DFT results

- ordered Ga0.25Al0.75N (#6): a fit to the RPA's screening (on r²SCAN's bands) screening wave vector 1.40 Å⁻¹
- Sn2Pd8As (#123): r2SCAN E_form -0.49 eV per atom
- Bi2WO6 (C2/m): a fit to the RPA's screening (on r²SCAN's bands) screening wave vector 1.34 Å⁻¹
- Pd2SbTe (#187): r²SCAN+rVV10 V/N 21.0 A^3/atom
- LiSbSe2 (#62): r²SCAN+rVV10 G-modulus 11 GPa, tensile modulus 30 GPa
- BiZr16As15 (#229): r2SCAN E_form -1.20 eV per atom
- ZnCd2Te3 (#9): G0W0 from r²SCAN (with r²SCAN's spin-orbit coupling added) minimum vertical band gap from one-shot GW with spin-orbit coupling 1.74 eV, calculated Eg,dir − Eg (G0W0+SOC) 0.00 eV
- zircon-type ScVO4 (I41/amd): HSE06 with spin-orbit coupling where it matters, over all directions electron effective mass 1.10 m0
- A15 IrMo3: PBEsol theoretical density 13.23 g/cm³, energy above the lowest-energy combination of other phases 71 meV atom⁻¹, DOS at EF 1.22 per eV per atom
- Sn3Zn4K3Rb3Se13 (#160), (40-47) facet: r²SCAN+rVV10 (remark: may be polar) surface energy 0.32 J/m^2
- tantalum orthoborate (#141): r2SCAN mean longitudinal optical phonon energy ħω_LO 95 meV
- MnCu4In (P63mc), (11-20) surface: r2SCAN surface energy 1.49 J/m^2